## Ni2AlO4(311) surface (space group No. 227)
r²SCAN results
surface energy γ: 1.59 J/m^2

## Ta3Ni4Sn4(213) surface (space group No. 121), treated as non-magnetic
r²SCAN results
surface energy γ: 1.89 J/m^2